First-principles data

| Compound | Space group | Method | Volume [Å³ per atom] |
|---|---|---|---|
| Zr4CN3 | No. 166 | r²SCAN | 12.3 |